With SevenNet-0 (machine-learned potential), we obtain for InScZnO4 (R3m, #160) a min. optical phonon freq. at Γ (imag. as negative) of 77.57 cm⁻¹. With PET-OMAD-S (machine-learned potential), we obtain for ZrTiNbN3 (Imm2, #44) a min. optical phonon freq. at Γ (imag. as negative) of 131.9 cm⁻¹. Calculations on LaAl2Pb2 (P-3m1) with PBE yield a min. optical phonon freq. at Γ (imag. as negative) of 44.71 cm⁻¹. With EAM (force field), we obtain for PdNi2 (P-3m1, #164) a min. optical phonon freq. at Γ (imag. as negative) of 83.91 cm⁻¹. Calculations on Ta2Nb3N5 (Amm2, #38) with PET-MAD-S 1.6 (machine-learned potential) yield a min. optical phonon freq. at Γ (imag. as negative) of 149.3 cm⁻¹. With PET-MAD-S 1.6 (machine-learned potential), we obtain for Ga2Al3As4Sb (R3m, #160) a min. optical phonon freq. at Γ (imag. as negative) of 44.56 cm⁻¹. With PBEsol, we obtain for InAl2PAs2 (I-4m2, #119) a min. optical phonon freq. at Γ (imag. as negative) of 62.33 cm⁻¹. With PET-MAD-S 1.6 (machine-learned potential), we obtain for Hf5Zr (P-6m2) a min. optical phonon freq. at Γ (imag. as negative) of 37.80 cm⁻¹.